With ωB97M-V/SMD//B3LYP-D4 with no outer waters, we obtain for the aqueous [Ga(C5H7O2)2(H2O)2]⁺ ion (octahedral, singlet, ligand bound by 4 carbonyl O; ligand, in any protonation state: acetylacetonate) a lowest Wiberg bond order from Ga to the ligand's carbonyl O of 0.45, a highest Wiberg bond order from Ga to the ligand's carbonyl O of 0.47 and a Ga–O(water) Wiberg bond order of 0.34.